Simulation summary

## Ho8CoIn3 (P6_3mc)
r2SCAN results
remark: metallic, and in good metals electrons carry most of the heat
B/G: 1.69
longitudinal speed of sound: 3.38 km/s
transverse sound velocity: 1.94 km/s
average sound speed v_avg: 2.16 km/s
T_D: 216 K
κ_L,min: 0.46 W/m-K